DFT results

hafnium monosulfide (P6₃/mmc) by DFT-HSE06 → calculated bandgap 0.00 eV
Sc4Tc3In (Pmma) by DFT-r2SCAN → calculated bandgap 0.00 eV
Li5HfTa6O12F3 (P-6c2) by DFT-HSE06 → calculated bandgap 1.71 eV
holmium(III) telluride (Fddd) by DFT-HSE06 (remark: 4f levels left out) → calculated bandgap 1.07 eV
lithium niobate (P2₁2₁2) by DFT-HSE06 → calculated bandgap 3.89 eV; vs observed: LiNbO3 (R3c): band gap 4.0 eV (approximate)
Al₂MgGeAs₄ (I4̄) by r2SCANh → calculated bandgap 1.40 eV
Hg3S2O7 (C2) by DFT-HSE06 → calculated bandgap 2.94 eV
AlCdSbTe (Cc) by r2SCAN+rVV10 → calculated bandgap 1.47 eV